| Formula | Space group | Case | Functional | Remark | Result | observed |
|---|---|---|---|---|---|---|
| melanothallite (Cu<sub>2</sub>OCl<sub>2</sub>) | - | - | r2SCAN+U | - | ρ 4.03 g/cm³; formation energy ΔE<sub>cp</sub> relative to the most competing phases 0 meV/atom | density 4080 kg/m³ |
| double perovskite IrNiSr<sub>2</sub>O<sub>6</sub> | P2<sub>1</sub>/c | (010) slab | r2SCAN+U | - | specific surface energy 1.2 J/m2 | - |
| CoTa<sub>4</sub>N<sub>2</sub> | Cmcm | (130) slab | r²SCAN | - | E<sub>vac</sub> − E<sub>F</sub> 4.0 eV | - |
| RuBiO<sub>4</sub> | P2/c | - | a test of r2SCAN's magnetic order (no splitting calculated) | not an altermagnet | HSE06 mean altermagnetic band splitting 0.000 eV | - |
| Cu3GaO6 | C2/m | - | r²SCAN | - | atomic volume 11 Å³/atom | - |
| YMn4Al8 | I4/mmm | (001) surface | r²SCAN | - | E<sub>vac</sub> − E<sub>F</sub> 3.6 eV | - |
| FeNb<sub>2</sub> | P4<sub>2</sub>/mnm | - | r²SCAN | - | shear modulus μ 68 GPa; modulus of elasticity in tension 179 GPa | - |
| Ti<sub>2</sub>N<sub>2</sub>S | P6<sub>3</sub>/mmc | double counting: fixed, bands: pbesol, kelvin: 600 | PBEsol+DMFT at 600 K with a fixed double counting, paramagnetic | - | DMFT-calculated electronic gap of the paramagnet 0.0 eV; maximum single-axis long-lived local moment of the paramagnetic phase from DMFT 0.04 Bohr magnetons; largest unscreened (instantaneous) local moment along one axis within DMFT 1.38 Bohr magnetons | - |
| CoFe<sub>3</sub>B<sub>3</sub> | C2/m | - | r²SCAN | - | atomic volume 8 Å³/atom | - |
| AgCaF<sub>4</sub> | I4/mcm | - | HSE | - | largest local moment 0.63 Bohr magnetons; saturation magnetic polarisation J<sub>s</sub> 0.00 T; magnetic energy difference ΔE = E<sub>other</sub> − E<sub>FM</sub> (lowest-energy other order) -2 meV per magnetic atom | - |
| Mn<sub>6</sub>V<sub>2</sub>Nb | I4/mmm | (107) slab | r²SCAN | - | specific surface energy 2.0 J/m2 | - |
| IrCa<sub>3</sub>O<sub>6</sub> | R-3 | - | r²SCAN | - | largest local moment 1.21 Bohr magnetons; saturation magnetic polarisation J<sub>s</sub> 0.00 T; magnetic energy difference ΔE = E<sub>other</sub> − E<sub>FM</sub> (lowest-energy other order) -23 meV per magnetic atom | - |